Q: What does r²SCAN give for K₄SeSO₆ (space group P3m1) (remark: doubtful)?
A: The harmonic mean of the directional hole effective masses is 6.975 m_e.

Task: estimate the TM result for Pb<sub>2</sub>CuO<sub>4</sub> (space group I4/mmm).
Answer: DOS near E<sub>F</sub> (about ±0.2 eV) 0.402 states/eV per atom